Computed values

| Crystal | Space group | Method | Remark | Formation enthalpy [eV atom⁻¹] | experiment |
|---|---|---|---|---|---|
| Mg4STe3 | Pmm2 | SevenNet-0 (machine-learned potential) | - | -1.01 | - |
| PrGaSe2 | Pm | PET-OMat-S (machine-learned potential) | - | -1.32 | - |
| hexagonal gadolinia | - | SevenNet-0 (machine-learned potential) | - | -3.47 | Gd2O3 (phase not stated): formation enthalpy -1816 kJ/mol, or -3.7635 eV/atom (from heat of combustion of Gd metal, per Gd atom) |
| fluorite-type nickel disilicide | - | SevenNet-0 (machine-learned potential) | - | -0.37 | formation enthalpy -87.7 kJ/mol |
| BaSrPdGa | R3m | r2SCAN+rVV10 | - | -0.53 | - |
| SrLa2SnO6 | R3 | r2SCAN+D3(BJ) | doubtful: it includes the strain energy of another functional's geometry | -3.06 | - |
| Cd6PtAg | Amm2 | DFT-LDA | - | -0.12 | - |
| thallium tetrafluoroaluminate | P4/mmm | PET-MAD-S 1.6 (machine-learned potential) | - | -3.27 | - |
| TiNbGe | Ima2 | r2SCAN+D3(BJ) | - | -0.58 | - |
| cadmium diarsenide | I4122 | PBEsol+D3 | - | -0.05 | formation enthalpy -17.6 kJ/mol (298.15 K) |
| Ti3Te2 | I4/mmm | RPA@r2SCAN | - | -0.61 | - |
| CaCuP | P63/mmc | r2SCAN+D3(BJ) | doubtful: it includes the strain energy of another functional's geometry | -1.01 | - |
| BaAs2Bi | C2/m | DFT-LDA | - | -0.53 | - |
| Ta2TiW5 | Pmm2 | r2SCAN meta-GGA | - | 0.08 | - |
| PbHgSSe | P3m1 | TM | - | -0.32 | - |
| Ga4Al3N4As3 | R3m | HSE06 hybrid DFT | doubtful: it includes the strain energy of another functional's geometry | -0.29 | - |